First-principles data

CaMgZn2Al2 in P-3m1 was studied in r2SCAN meta-GGA, where its unit-cell edge length a equals 4.407 Å, its c-axis lattice parameter equals 7.060 Å, its density equals 3.484 g cm⁻³ and its average nearest-neighbor distance equals 2.729 Å.